Simulation summary

Calculations on Sr₅Si₃ [I4/mcm] (+1% biaxial strain in the (001) plane) with DFT (PBE) (remark: doubtful) yield a density of states within about 0.4 eV of the Fermi level of 0.486 states/eV per atom.